Computed values

At the PBEsol level, randomly located hydrogen interstitial defects (H_i) in Mo [No. 229] (c = 6.0/100 per lattice site) shows a typical H–H nearest-neighbor distance of 3.55 Å, a typical separation of H from its nearest Mo neighbour of 1.83 Å and a typical Mo–Mo nearest-neighbor distance of 2.67 Å.